Simulation summary

At the ωB97X-D3(BJ) level, the product complex of the gas-phase protolysis MoO2(acac)2 + HI → MoO2(acac)I + Hacac (singlet; Hacac: acetylacetone (enol), acac: acetylacetonate) shows a r_H–O (bond formed during the reaction) of 1.00 Å and a MBO(H–O) for the bond formed during the reaction of 0.89.
According to ωB97X-D3(BJ), the product complex of the gas-phase protolysis Rh(C2H4)2(acac) + N2H4 → Rh(NH2NH)(C2H4)2 + Hacac (singlet; Hacac: acetylacetone (enol), acac: acetylacetonate) has a r_H–O (bond formed during the reaction) of 1.01 Å and a MBO(H–O) for the bond formed during the reaction of 0.86.